Task: estimate the phonons alone in PBEsol, at 300 K result for Hf2C (R-3m).
Answer: 300 K mean free path of conduction electrons 6.5 nm

Q: What does r2SCAN+U give for NiLiF$_{3}$ (Imm2)?
A: The density ρ is 3.87 g cm⁻³ and the energy relative to competing phases is 43 meV per atom.

Q: What does r2SCAN give for IrKSeS (P3m1)?
A: The V/N is 21.8 Å³ per atom.

Q: What does r2SCAN+rVV10 give for InTlBr$_{2}$ (Fm$\bar{3}$m)?
A: The ΔE$_{f}$ is -0.82 eV/atom.

Task: estimate the r2SCAN+rVV10 result for SnK$_{2}$Se$_{3}$ (Pnma).
Answer: computed bandgap 0.59 eV

Q: What does r2SCAN give for SrPtAs (P-6m2)?
A: The V/N is 23.6 Å³ per atom.

Task: estimate the r2SCAN+rVV10 result for NbCu$_{3}$Se$_{4}$ (I$\bar{4}$2m).
Answer: net magnetization 0.00 μ_B/atom

Task: estimate the r2SCAN+rVV10 result for RbEuS4 (P4/nbm).
Answer: ΔE$_{f}$ -1.29 eV/atom

Q: What does DD-r2SCANH with spin-orbit coupling give for Ti$_{2}$SrBaO$_{6}$ (P6$_{3}$/mmc)?
A: The difference between the lowest direct and fundamental band gaps (E$_{dir}$ − E$_{g}$) in DD-r2SCANH is 0.00 eV.

Q: What does r2SCAN+D4 give for AgC$_{4}$N$_{3}$ (P$\bar{1}$)?
A: The V/N is 14.9 Å³ per atom.

Task: estimate the r2SCAN result for Zr$_{2}$ScSe$_{3}$ (P$\bar{3}$m1).
Answer: V/N 20.4 Å³ per atom

Task: estimate the linear response in PBEsol result for Tl$_{2}$Ba (Imma).
Answer: electron-phonon coupling strength 0.34